Calculated properties

Compound; Symmetry; Case; Theory; Electron work function [eV]
(151)-oriented VTa5 surface; Cmmm; -; DFT-PBEsol; 4.37
Y4AlN3; P63/mmc; (21-30) surface; DFT-r2SCAN; 2.46
(210)-oriented Nb3C surface; Pmmn; -; DFT-r2SCAN; 3.94
Sc2Ti2N3; C2/m; (201) surface; DFT-r2SCAN; 3.41
(31-2)-oriented Zr2Y3N4 surface; C2/m; -; DFT-r2SCAN; 2.72
(0001)-oriented ZrBr surface; R-3m; -; r2SCAN+D4; 3.43
(010)-oriented Ga4Cu4Hf3 surface; Immm; -; DFT-r2SCAN; 4.53
(113)-oriented Sn2Ag6Sr surface; P4/mmm; -; DFT-r2SCAN; 4.01
(10-10)-oriented SnZr2N surface; P63/mmc; -; DFT-r2SCAN; 3.35
(111)-oriented CuYSb2 surface; P4/nmm; -; DFT-PBEsol; 4.14
(20-25)-oriented Al3NiZr2 surface; R-3m; -; DFT-r2SCAN; 3.90
Zr3In; P4/mmm; (101) surface; r2SCAN+rVV10; 3.63
Hf2TaB6; P6/mmm; (10-10) surface; DFT-r2SCAN; 4.54
(001)-oriented GaCu3Te4 surface; I-42m; -; r2SCAN+rVV10; 5.36
BaMg5Al2; Immm; (103) surface; DFT-r2SCAN; 3.68
(210)-oriented NiNb3 surface; Pm-3n; without spin polarization; DFT-r2SCAN; 3.99